First-principles data

[TM] hexagonal Ti2PtPdGa2 (No. 187): formation enthalpy = -0.8 eV atom⁻¹
[DFT-r2SCAN] orthorhombic TiVGaAl (No. 47): formation enthalpy = -0.4 eV atom⁻¹
[AM05] cubic SrCaAgSb (No. 216): formation enthalpy = -0.6 eV atom⁻¹
[DFT-r2SCAN] trigonal GaAl2As2Sb (No. 156): formation enthalpy = -0.4 eV atom⁻¹